Calculated properties

1. antipolar orthorhombic (Pbca) HfO2 with La on 3.12% of the cation sites, Y on 3.12% of the cation sites and compensating vacancies on 1.56% of the O sites, stress-free, one quasi-random Hf30LaYO63 cell: HSE06 on r2SCAN+rVV10 geometries (remark: not checked against measurements) computed energy band gap (counting any defect levels) 5.24 eV
2. Ruddlesden-Popper Sr5Ti4O13 with 1 La for Sr and 1 Sc for Ti in 2 formula units, lowest arrangement found, stress-free, space group P1: GGA-PBEsol (remark: not checked against measurements) computed energy band gap 1.93 eV
3. polar orthorhombic (Pca21) Hf₀.₅Zr₀.₅O₂ with Be on 3.12% of the cation sites and compensating vacancies on 1.56% of the O sites, polar-phase (001) in-plane lattice, ε∥ = -2%, this phase in its lowest-energy epitaxial orientation, single quasirandom Zr₁₆Hf₁₅BeO₆₃ supercell: r²SCAN (remark: not checked against measurements) computed energy band gap (counting any defect levels) 4.35 eV
4. Pca2_1 ZrO₂:(Y,Gd) with 3.12% Y and 3.12% Gd on the cation sublattice and 1.56% charge-compensating V_O on the O sublattice, zero stress, single Zr₃₀YGdO₆₃ SQS cell, homogeneous polarization switching with polar and spacer layers interchanged: HSE06 on r2SCAN+rVV10 geometries (remark: 4f levels left out) computed energy band gap (at the transition state) 5.09 eV
5. LaLuO₃ (perovskite), (111) film, biaxial ε∥ = 0%, SG Pnma: GGA-PBEsol (remark: not checked against measurements; 4f levels left out) computed energy band gap 4.53 eV
6. bilayer CaBr₂ in the CdI₂ structure, parallel, AbC AbC stacked, registry given bottom first, anions in caps: DFT-LDA (remark: not checked against measurements) computed energy band gap 4.44 eV
7. polar orthorhombic (Pca21) HfO2 with Er on 6.25% of the cation sites and compensating vacancies on 1.56% of the O sites, clamped to the polar phase's (111) plane at +2% biaxial strain, in its own lowest orientation, one quasi-random Hf30Er2O63 cell: r²SCAN (remark: not checked against measurements; 4f levels left out) computed energy band gap (counting any defect levels) 3.98 eV
8. polar Pca2₁ phase of HfO₂ with 6.25 cat.% Al and 6.25 cat.% Ta, (001) epitaxial film, biaxial strain of -2%, alloy modelled by one Hf₂₈Al₂Ta₂O₆₄ SQS, spatially uniform switching via a tetragonal structure: HSE06 on r2SCAN+rVV10 geometries computed energy band gap (at the transition state) 5.50 eV
9. Pca2₁ Hf₀.₅Zr₀.₅O₂ with 6.25% Sn on the cation sites, (001) epitaxial film, biaxial strain of -2%, alloy modelled by one Hf₁₅Zr₁₅Sn₂O₆₄ SQS, spatially uniform switching where the spacer layers turn polar and the polar layers turn into spacers: HSE06 on r2SCAN+rVV10 geometries computed energy band gap (at the transition state) 5.55 eV
10. a bilayer of H-WSTe (Te-W-S from the bottom) on H-WSTe (S-W-Te from the bottom) in AbA BaB stacking, sites lettered from the bottom, anions in capitals: HSE06 on r2SCAN+rVV10 geometries (remark: not checked against measurements) computed energy band gap 1.49 eV
11. antipolar orthorhombic (Pbca) ZrO2 with La on 6.25% of the cation sites, Sc on 6.25% of the cation sites and compensating vacancies on 3.12% of the O sites, stress-free, one quasi-random Zr28La2Sc2O62 cell: r2SCAN+rVV10 (remark: not checked against measurements) computed energy band gap (counting any defect levels) 3.90 eV
12. cubic rocksalt (B1) Al₀.₇₅Sc₀.₂₅N with calcium and zirconium substituting 8.33% and 8.33% of the cations, respectively, relaxed lattice parameters and positions (zero stress), one Al₂₈Sc₁₂Zr₄Ca₄N₄₈ SQS, no configurational averaging: GGA-PBEsol (remark: the same calculation in HSE06 missed its lab check) computed energy band gap (counting any defect levels) 0.48 eV
13. wurtzite ZnO alloyed with Na and Al at 8.33% and 8.33% of the cation sites, respectively, no applied stress, one quasirandom Zn₄₀Na₄Al₄O₄₈ supercell, single-domain homogeneous reversal by way of the h-BN-type structure: HSE06 on r2SCAN+rVV10 geometries computed energy band gap (at the transition state) 2.70 eV
14. B3-type AlN with cation-site occupancies of 8.33% Li and 16.7% Ti, relaxed lattice parameters and positions (zero stress), one Al₃₆Ti₈Li₄N₄₈ SQS, no configurational averaging: HSE06 on r2SCAN+rVV10 geometries (remark: this method missed its lab check) computed energy band gap (counting any defect levels) 1.18 eV
15. wurtzite Al0.75Sc0.25N with Mg on 8.33% of the cation sites and Hf on 8.33% of the cation sites, stress-free, one quasi-random Al28Sc12Hf4Mg4N48 cell, lowest unconstrained path found for polarization reversal in 48 formula units: HSE06 on r2SCAN+rVV10 geometries computed energy band gap (at the transition state) 2.69 eV
16. polar orthorhombic (Pca21) Hf₀.₅Zr₀.₅O₂ with Ga on 12.5% of the cation sites and compensating vacancies on 3.12% of the O sites, (001) film, 0% biaxial strain, one Hf₁₄Zr₁₄Ga₄O₆₂ SQS, lowest-barrier unconstrained switching path found, 32 f.u.: HSE06 on r2SCAN+rVV10 geometries computed energy band gap (at the transition state) 5.31 eV
17. polar Pca2₁ phase of Hf₀.₅Zr₀.₅O₂ with 3.12 cat.% Ca and 3.12 cat.% W, zero stress, single Hf₁₅Zr₁₅CaWO₆₄ SQS cell, homogeneous polarization switching with polar and spacer layers interchanged: HSE06 on r2SCAN+rVV10 geometries computed energy band gap (at the transition state) 4.20 eV
18. B3-type AlN with cation-site occupancies of 12.5% Be and 12.5% Zr, relaxed lattice parameters and positions (zero stress), one Al₃₆Be₆Zr₆N₄₈ SQS, no configurational averaging: HSE06 on r2SCAN+rVV10 geometries (remark: this method missed its lab check) computed energy band gap (counting any defect levels) 3.55 eV
19. HfO₂ in the tetragonal P42/nmc structure with Ca replacing 6.25% of the cations, charge-balanced by vacancies on 3.12% of the O sites, polar-phase (111) in-plane lattice, ε∥ = 0%, this phase in its lowest-energy epitaxial orientation, single quasirandom Hf₃₀Ca₂O₆₂ supercell: HSE06 on r2SCAN+rVV10 geometries (remark: not checked against measurements; the tetragonal cell is distorted, and is tetragonal only on average) computed energy band gap (counting any defect levels) 5.81 eV
20. wurtzite GaN with Be on 4.17% of the cation sites and Hf on 4.17% of the cation sites, stress-free, one quasi-random Ga44Be2Hf2N48 cell: HSE06 on r2SCAN+rVV10 geometries (remark: this method missed its lab check) computed energy band gap (counting any defect levels) 3.30 eV
21. polar Pca2₁ phase of HfO₂ with 3.12 cat.% Mg and 3.12 cat.% Mo, zero stress, single Hf₃₀MgMoO₆₄ SQS cell, homogeneous polarization switching with polar and spacer layers interchanged: HSE06 on r2SCAN+rVV10 geometries (remark: another path to the same state is lower) computed energy band gap (at the transition state) 3.53 eV
22. Hf₀.₅Zr₀.₅O₂ in the tetragonal P42/nmc structure with Zn replacing 3.12% of the cations, charge-balanced by vacancies on 1.56% of the O sites, polar-phase (111) in-plane lattice, ε∥ = 0%, this phase in its lowest-energy epitaxial orientation, single quasirandom Zr₁₆Hf₁₅ZnO₆₃ supercell: HSE06 on r2SCAN+rVV10 geometries (remark: not checked against measurements) computed energy band gap (counting any defect levels) 5.71 eV
23. Ga₂S₂Se monolayer, α-In₂Se₃ structure, sulfur-gallium-sulfur-gallium-selenium from the bottom, relaxed from a polar starting structure with the fourfold-coordinated metal at the bottom and the sixfold-coordinated one on top: r2SCAN+rVV10 (remark: not checked against measurements) computed energy band gap 1.43 eV
24. w-Al₀.₇₅Sc₀.₂₅N:(Ca,O) with Ca substituting 4.17% of cations and O substituting 4.17% of anions, relaxed lattice parameters and positions (zero stress), one Al₃₄Sc₁₂Ca₂N₄₆O₂ SQS, no configurational averaging: HSE06 on r2SCAN+rVV10 geometries (remark: this method missed its lab check) computed energy band gap (counting any defect levels) 4.41 eV